First-principles data

With DFT-HSE06, we obtain for the (11-20) facet of Sn2PdPt3La2 (space group P3m1) (6.9 Å thick layer) (remark: doubtful: it includes the strain energy of another functional's geometry) a surface energy of 1.1 J/m2.
With PET-OMat-S (machine-learned potential), we obtain for the (010) facet of In2Pd8La (space group P-1) (6.2 Å thick layer) a surface energy of 1.1 J/m2.
With DFT-r2SCAN, we obtain for the (110) facet of RhLaGe (space group I41md) (7.6 Å thick layer) a surface energy of 1.2 J/m2.
With DFT-r2SCAN, we obtain for the (10-10) facet of Pd2LaMgGe2 (space group P-3m1) (3.7 Å thick layer) a surface energy of 1.4 J/m2.
With r2SCAN+SOC, we obtain for the (100) facet of Ru2CaC2 (space group I4/mmm) (5.7 Å thick layer) a surface energy of 1.5 J/m2.
Calculations on the (010) facet of InWO4 (space group Cmmm) (3.5 Å thick layer) with SevenNet-0 (machine-learned potential) yield a surface energy of 0.6 J/m2.
Calculations on the (11-20) surface of CaCu3 (space group R-3m) (4.1 Å film) with DFT-PBEsol yield a surface energy of 1.2 J/m2.
With DFT-PBEsol, we obtain for the (100) facet of strontium titanate (space group P21/m) (16.1 Å thick layer) a surface energy of 1.0 J/m2.
With MACE-MPA-0 (machine-learned potential), we obtain for the (010) facet of InBi2S4I (space group C2/m) (7.9 Å thick layer) a surface energy of 0.2 J/m2.
With HISS, we obtain for the (110) facet of inverse Heusler CoFe2Si (space group F-43m) (5.9 Å thick layer) (remark: doubtful: it includes the strain energy of another functional's geometry) a surface energy of 1.3 J/m2.
Calculations on the (0001) surface of Sc2Ni6Si (space group P-3m1) (21.2 Å film) with PET-OMat-S (machine-learned potential) yield a surface energy of 1.5 J/m2.
Calculations on the (100) facet of barium metaniobate (space group Pbam) (12.1 Å thick layer) with r2SCAN+D3(BJ)-ATM yield a surface energy of 0.9 J/m2.
Calculations on the (100) facet of Mo4Nb (space group I4/m) (10.6 Å thick layer) with HISS (remark: doubtful: it includes the strain energy of another functional's geometry) yield a surface energy of 3.7 J/m2.
Calculations on the (110) facet of Au2Zr (space group I4/mmm) (10.0 Å thick layer) with DFT-r2SCAN yield a surface energy of 1.2 J/m2.
Calculations on the (100) facet of SrB2C2 (space group P4/mbm) (8.1 Å thick layer) with PET-OMat-S (machine-learned potential) yield a surface energy of 1.9 J/m2.
Calculations on the (0001) facet of AuPt2 (space group P-3m1) (7.0 Å thick layer) with SG4 yield a surface energy of 1.8 J/m2.